Simulation summary

## Cd2HgO3 (space group R-3m), (11-20) surface, 3.4 Å film
vdW-DF2 results
surface energy per unit area: 0.71 J m⁻²

## TaNbN2 (space group P-6m2), (11-20) surface, 4.4 Å film
MACE-MPA-0 (machine-learned potential) results
surface energy per unit area: 2.63 J m⁻²

## CoPtCu2 (1 0 0) surface (space group I4/mmm, tetragonal), 5.5 Å film
MS-B86bl results
remark: doubtful: it includes the strain energy of another functional's geometry
surface energy per unit area: 1.80 J m⁻²

## CsAgTeCl6 (11-20) surface (space group P312, trigonal), 10.4 Å film
r²SCAN results
remark: doubtful: it includes the strain energy of another functional's geometry
surface energy per unit area: 0.18 J m⁻²

## D019 La3Al (0001) surface, 5.4 Å film
SevenNet-0 (machine-learned potential) results
surface energy per unit area: 0.45 J m⁻²

## imiterite (Ag2HgS2) (space group P2_1/c, monoclinic), (0 1 0) face, 15.7 Å film
r2SCAN+SOC results
remark: doubtful: it includes the strain energy of another functional's geometry
surface energy per unit area: 0.50 J m⁻²

## YCuS2 (1 0 0) surface (space group Pnma, orthorhombic), 19.9 Å film
r²SCAN results
surface energy per unit area: 0.62 J m⁻²

## TiAl12 (0 0 1) surface (space group Im-3, cubic), 7.6 Å film
r²SCAN results
surface energy per unit area: 1.03 J m⁻²